{"compound": "Ti₂Te", "space_group": "P6₃/mmc", "method": "DFT-r2SCAN", "average volume per atom [Å³ per atom]": 20}
{"compound": "MnAl₂Te₄", "space_group": "I4̄2m", "system": "sheared by +3.38% between the [001] and [110] axes", "method": "r2SCAN+rVV10", "maximum local spin moment [Bohr magnetons]": 4.465, "ΔE vs. the undeformed cell [meV/atom]": 2.278, "shear stress [GPa]": 0.692}
{"compound": "SrCa₂F₆", "space_group": "P3̄1m", "method": "DFT-PBEsol", "static k value": 8}
{"compound": "CsPb₂F₅", "space_group": "I4/mmm", "method": "DFT-r2SCAN", "E_form [eV/atom]": -2.6}
{"compound": "NbAuAl", "space_group": "P6₃/mmc", "method": "DFT-r2SCAN", "average volume per atom [Å³ per atom]": 17}
{"compound": "KTiF₂BrCl", "space_group": "I4/mmm", "method": "SevenNet-0 (machine-learned potential)", "transverse elastic wave velocity in the polycrystal [km/s]": 2.458, "θD^el [K]": 289.2}
{"compound": "CsRb₃Tl₂Ag₂Te₄", "space_group": "Pm", "method": "r2SCAN+SOC", "E_form [eV/atom]": -0.8}
{"compound": "Nb₂Ru₅Ir", "space_group": "Amm2", "system": "lattice fixed to that of V₂Ru₅Ir", "method": "DFT-HSE06", "density of states N(E) averaged over approximately EF ± 0.2 eV [states/eV per atom]": 0.744}
{"compound": "C15 ZrCr₂", "method": "PET-OMAD-S (machine-learned potential)", "modulus of rigidity (Hill average) [GPa]": 30.10, "polycrystalline Young's modulus (Hill) [GPa]": 85.19, "elastic constant C11 [GPa]": 203.9, "elastic constant C12 [GPa]": 148.4, "elastic constant C44 [GPa]": 31.78, "polycrystalline Poisson's ratio ν (Hill average)": 0.415}
{"compound": "BaAu₂TiTe₄", "space_group": "I222", "method": "DFT-HSE06", "minimum optical phonon frequency ω_min at the Γ point (imaginary modes negative) [cm⁻¹]": 13.34}
{"compound": "Li2TaNbO6", "space_group": "Amm2", "system": "+1% biaxial strain in the (001) plane", "method": "vdW-DF2", "ΔE vs. the undeformed cell [meV/atom]": 1.174, "average in-plane normal stress (+ tensile, − compressive) [GPa]": 1.295}
{"compound": "LiCdSeCl", "space_group": "R3m", "method": "TASK", "effective mass of electrons [m_e]": 0.26}
{"compound": "Ga₇AlN₅As₃", "space_group": "P3m1", "method": "DFT-PBEsol", "average volume per atom [Å³ per atom]": 15}
{"compound": "L12 TiPd₃", "space_group": "Pm3̄m", "method": "DFT-r2SCAN", "minimum optical phonon frequency ω_min at the Γ point (imaginary modes negative) [cm⁻¹]": 138.1}
{"compound": "ZnTiF6", "space_group": "Fm-3m", "method": "DD-r2SCANH", "calculated lowest direct band-gap energy E_dir [eV]": 9.860}
{"compound": "Ca₂Zn₃STe₄", "space_group": "R3m", "method": "DFT-r2SCAN", "E_form [eV/atom]": -1.0}
{"compound": "Hf2Al", "space_group": "I4/mcm", "method": "DFT-HSE06", "calculated energy band gap [eV]": 0.0}
{"compound": "PdTe5", "space_group": "P2/m", "method": "DFT (LDA)", "density of states N(E) averaged over approximately EF ± 0.4 eV [states/eV per atom]": 0.461}
{"compound": "Hf₃TiSe₅Te₃", "space_group": "P3m1", "method": "r2SCAN+rVV10", "calculated energy band gap [eV]": 0.0}
{"compound": "2H-WSe₂", "method": "GFN1-xTB (tight binding)", "remark": "doubtful: it relaxed to a cell whose proportions differ from the given one's by over 8%", "calculated energy band gap [eV]": 1.3, "experiment": "band gap 1.2 eV (2H, bulk, indirect)"}
{"compound": "AlLa", "space_group": "Pm3̄m", "method": "HISS", "density of states N(E) averaged over approximately EF ± 0.2 eV [states/eV per atom]": 0.221, "mean carrier speed at the Fermi energy [10⁵ m/s]": 6.458}
{"compound": "IrRhCuSi", "space_group": "F-43m", "method": "DFT-HSE06", "calculated energy band gap [eV]": 0.0}
{"compound": "CsCl-type RuSi", "space_group": "Pm-3m", "method": "HISS", "average volume per atom [Å³ per atom]": 12}
{"compound": "In₂GaAsSb₂", "space_group": "P3m1", "system": "(0001)-plane biaxial strain: +1.5%", "method": "DFT-r2SCAN", "average volume per atom [Å³ per atom]": 32}